First-principles data

monoclinic Al<sub>3</sub>GaPSb<sub>2</sub>As (Pm) by PBEsol => formation enthalpy -0.25 eV per atom
Si<sub>2</sub>Ge<sub>4</sub>As<sub>3</sub>P<sub>3</sub>, nanosheet by PET-OMAD-S (machine-learned potential) => formation enthalpy -0.03 eV per atom